DFT results

Compound	System	Theory	Remark	Bond dissociation energy D_0 [eV]
gas-phase dissociation GaMe2(Me-amd) → GaMe2 + Me-amd	Me-amd: N,N'-dimethylacetamidinato	PBE0-D3(BJ)//ωB97X-D3(BJ)	not checked against measurements	4.04
gas-phase dissociation SiCpMe2 → SiCpMe + CH3	-	ωB97M-V//ωB97X-D3(BJ)	not checked against measurements	2.01